DFT results

Calculations on the band of the symmetric N-C stretch of CH3 bonded to N (one mode per cell) at the reacting site after the step SiMe3(NMe2) → SiMe3* + NMe2* on clean MgO(100) (simulation cell of 1.4 nm²) with rev-vdW-DF2 (remark: not checked against measurements; the product may have lower forms) yield an IR band intensity per simulation cell (electric field along the surface normal) of 8.6 km/mol.